First-principles data

* reaction MoHCp(CO)3* → MoCp(CO)3* + H* on Mo(110) precovered with 11.4 O per nm², 1.75 nm² cell: harmonic transition-state theory on optB88-vdW//rev-vdW-DF2 (remark: the same calculation in rev-vdW-DF2 missed its lab check on clean surfaces' barriers; the layer has a lower arrangement that the search missed; may be too fast, as any rise to the separated fragments isn't counted) log10 of the reactive uptake coefficient at 300 °C, excluding site blocking by the layer 0.0
* HCHO* → CH2* + O* on Rh(111) precovered with 3.0 PF3/nm², 1.01 nm² cell: harmonic transition-state theory on r2SCAN+rVV10//rev-vdW-DF2 (remark: the same calculation in rev-vdW-DF2 missed its lab check on clean surfaces' barriers; any barrier to entering the layer is left out; the slab's lower magnetic state isn't used) log10 of the reactive uptake coefficient at 300 °C, excluding site blocking by the layer -1.5